First-principles data

| Formula | System | Method | Remark | Average energy of the lowest majority-spin V d-like level in the conduction band referenced to the VBM [eV] | Lower edge of the lowest majority-spin V d band in the conduction band relative to the VBM [eV] | E_top − E_VBM of the lowest majority-spin V d resonance in the conduction band [eV] | Electron filling of the lowest-lying majority-spin vanadium d level within the conduction band [%] | Share on V of the lowest majority-spin V d level in the conduction band [%] |
|---|---|---|---|---|---|---|---|---|
| 4H-SiC (P63mc) doped with vanadium to 1.3×10²¹ cm⁻³ (2.78% of the carbon sites) | periodic array of neutral dopants, site beside 4 Si (hexagonal), at the undoped r2SCAN lattice, site symmetry m, no spin-orbit coupling | HSE06 on r2SCAN geometries | not checked against measurements; another form is close in energy, and other methods may prefer it | 4.32 | 4.02 | 4.50 | 0.0 | 36 |